DFT-r2SCAN predicts that the Nb₈Au (110) surface in I4/mmm (13.7 Å thin film) has a work function of 4.51 eV. DFT-HSE06 predicts that Ir incorporated on the Co sublattice in Hf₃Co₂Cu₃ in P31m (1 of 6 replaced) has a density of states within about 0.4 eV of the Fermi level of 0.397 states/eV per atom. DFT-r2SCAN gives Li₄CaSb₂ in R-3m a lattice constant a of 4.666 Å and a lattice constant c of 24.37 Å. DFT-PBEsol predicts that Cr incorporated on the vanadium sublattice in Ba₂VS₄ in P2₁/m (1 of 4 replaced) has a density of states within about 0.4 eV of the Fermi level of 0.397 states/eV per atom, a spin polarisation near the Fermi level of 84.25 %, a net spin moment of the cell of 5 μB and a largest spin moment on one atom of 1.934 μB. SevenNet-l3i5 (machine-learned potential) gives Co incorporated on the Ru sublattice in TaRuCu₂ in I4/mmm (1 of 9 replaced) a substitution energy of -0.05 eV. r²SCAN+SOC predicts that the SrPt₂InSb (010) surface in P2₁/m (9.0 Å thin film) has a density of states within about 0.2 eV of the Fermi level of 0.481 states/eV per atom. DFT-r2SCAN predicts that Mn₄Al₄Si₃Ge in I4mm (remark: doubtful: it includes the strain energy of another functional's geometry) has a formation energy of -0.24 eV/atom. OFR2 predicts that Pb incorporated on the Sb sublattice in La₆RhSb₂ in P31m (1 of 6 replaced) (remark: doubtful: it includes the strain energy of another functional's geometry) has a substitution energy of 1.27 eV. DFT-r2SCAN gives the Hf₄Pd (110) surface in I4/mmm (9.0 Å thin film) a density of states within about 0.2 eV of the Fermi level of 0.898 states/eV per atom. DFT (LDA) gives Li₈Be₄SnGe₃ in P-43m a formation energy of -0.24 eV/atom. PET-OMat-S (machine-learned potential) gives the (001) facet of padmaite (PdBiSe) (6.4 Å thin film) a surface energy of 0.35 J/m2. SG4 gives the (110) surface of AgCu6 in Immm (10.5 Å film) (remark: doubtful: it includes the strain energy of another functional's geometry) a surface energy of 1.50 J/m2. SevenNet-l3i5 (machine-learned potential) gives Zn incorporated on the Pt sublattice in Mg₆Rh₂Pt in P-3m1 (1 of 4 replaced) a substitution energy of 1.71 eV. BEEF-vdW gives Mo₃CoNi₂Si₃ in Imm2 (remark: doubtful: it includes the strain energy of another functional's geometry) a formation energy of 0.08 eV/atom. DFT (LDA) predicts that HfTiMoCo in F-43m (remark: doubtful: it includes the strain energy of another functional's geometry) has a formation energy of -0.25 eV/atom. SevenNet-0 (machine-learned potential) gives Hf₃Ru₂Ni in P4/mmm a bulk modulus of 171 GPa. DFT-PBEsol gives W₈Cr in I4/mmm a density of states within about 0.4 eV of the Fermi level of 0.565 states/eV per atom. DFT-PBEsol predicts that the (010) surface of Hf3Ti2In in Cmmm (19.8 Å film) has a work function of 4.12 eV. DFT-HSE06 gives a (001)-oriented film of Au₂Cu₃ (approximately 15 Å thick, with Pd on the outermost Au sites) a calculated band gap of 0.00 eV. DFT-r2SCAN predicts that the Rh₂NiGe (110) surface in Fm-3m (8.3 Å thin film) has a surface energy of 1.62 J/m2. DFT-PBEsol predicts that Mn substituting for Co in Fe9Co2Pt in P4/mmm (1 in 4) has a density of states within about 0.4 eV of the Fermi level of 0.897 states/eV per atom, a spin polarisation near the Fermi level of -4.44 %, a net spin moment of the cell of 51.98 μB and a largest spin moment on one atom of 2.701 μB. DFT-HSE06 gives Zr₄N in Pm-3m a density of states within about 0.4 eV of the Fermi level of 0.684 states/eV per atom. DFT (LDA) predicts that the ZrTi₄Ir (010) surface in C2/m (9.0 Å thin film) has a calculated band gap of 0.00 eV. CAM-B3LYP+SOC gives alpha-Zn3P2 in P42/nmc a calculated widest gap near the Fermi level of 3.683 eV and a calculated gap between filled and empty levels of 3.683 eV. When it is measured, the band gap is 1.5 eV (300 K, direct). r²SCAN+SOC gives Zr incorporated on the Ta sublattice in cubic tantalum carbide (1 of 27 replaced) a substitution energy of -0.84 eV. HSE12s gives the (10-10) surface of ZrRhGa in P-62m (12.5 Å film) (remark: doubtful: it includes the strain energy of another functional's geometry) a surface energy of 2.12 J/m2. PET-OMat-S (machine-learned potential) predicts that Mg₂RhAl₃ in R-3m has a formation energy of -0.42 eV/atom. rVV10 predicts that CuIn₃P₂Te₂ in P-4m2 has a calculated gap between filled and empty levels of 0.000 eV. DFT-PBEsol predicts that MnNiP in P4/nmm has a magnetic moment of 0.67 μB/atom. DFT-PBEsol predicts that Fe substituting for Nb in NbTe4 in C2/c (1 in 6) (remark: doubtful: the moment doesn't fit the electron count, so bands are partly filled on this k-mesh) has a net spin moment of the cell of 3.23 μB and a largest spin moment on one atom of 2.823 μB. optB88-vdW predicts that Pd4Au3Al in I4/mmm has a density of states within about 0.4 eV of the Fermi level of 0.329 states/eV per atom. DFT-r2SCAN gives CaCu₂SiSe₄ in I222 an electron effective mass of 0.37 m_e.